Simulation summary

- CrMo3C4 (Imm2), (1 0 0) surface, 7.1 Å film: BLYP E_vac − EF 3.78 eV
- Zn3Cd2Mg3Se8 (Pm), Al_Zn (site 2 of 3), 1 in 6: AM05 (remark: doubtful: it includes the strain energy of another functional's geometry) substitution energy 0.69 eV
- In2Au3Sb (Cmcm): HSE06 hybrid DFT computed electronic band gap 0.00 eV
- KNa2ScI6 (R3), neutral I vacancy (site 1 of 2), 30-atom cell: DFT (PBEsol) total magnetization of the cell 1 μB, max. atomic spin moment ms 0.339 μB
- Ge2SnF8 (C2/m), S substituting for F (site 3 of 3), 1 in 24: rVV10 (remark: doubtful: the cell isn't fully relaxed) substitution energy 4.01 eV
- GaInB2N4 (I-42m): HSE06 hybrid DFT computed largest energy gap near the Fermi level 3.314 eV, computed ε(lowest unoccupied) − ε(highest occupied) 3.314 eV
- Sr2Ca2Bi2S (I4/mmm): DFT-LDA average electron effective mass 0.06 m_0
- M-type TaGdO4 (C2/c), Sc_Gd, 1 in 4: DFT (PBEsol) length of lattice vector a 6.925 Å, b-axis length 10.89 Å, c 5.030 Å, average bond length at the dopant site (8 nearest neighbors) 2.279 Å, relative variation of the volume per atom -3.179 %